{"compound": "HfZr3C2Si2", "space_group": "Pm", "method": "r2SCAN", "remark": "doubtful: the cell and its end members may not have kept one structure", "energy of mixing from Zr2CSi and Hf2CSi in the Pmc21 structure [meV/atom]": -0.017}